First-principles data

Formula  Space group  Functional  Formation energy [eV/atom]
Rb2MgSiSe4  Fddd  r2SCAN+rVV10  -1.19